AlN(0001) with 3/4 ML of F (1 ML = one per top-layer Al atom), N atom (bonded to 2 C and Hf; one of 2 alike) of intact adsorbed Hf(NMe2)4, coverage 1.00 per nm²; r2SCAN ΔSCF on r2SCAN+rVV10 geometries (remark: not checked against measurements; the slab has an unscreened polarization field; partly dissociated, with a bond stretched by over 18%; a bond of the surface opens); N 1s core-electron binding energy shift (ΔCEBE) relative to N coordinated by 2 C and one Hf in the free TDMAH molecule 0.49 eV; N 1s BE shift due to initial-state effects, relative to N with bonds to 2 C and Hf in Hf(NMe2)4 vapor 1.43 eV; screening component of ΔE_B(N 1s) vs. N bound to 2 C and Hf in TDMAH vapor -0.94 eV
a-HfO2 (6.7 OH/nm²), N atom (in C12H33HfN4; bonded to 2 C and Hf; one of 3 alike) of reacted Hf(NEtMe)4 (turned into C12H33HfN4 (with H from the slab, on O)), coverage 0.42 per nm²; r2SCAN ΔSCF on r2SCAN+rVV10 geometries (remark: not checked against measurements; one small patch, and a learned potential made the glass; other products may be lower); N 1s binding energy shift vs. N bound to 2 C and Hf in gaseous TEMAH -1.20 eV; initial-state component of the N 1s XPS chemical shift relative to nitrogen bonded to 2 C and Hf in gaseous tetrakis(ethylmethylamido)hafnium -0.51 eV; N 1s BE shift due to core-hole screening, relative to N coordinated by 2 C and Hf in gas-phase TEMAH -0.69 eV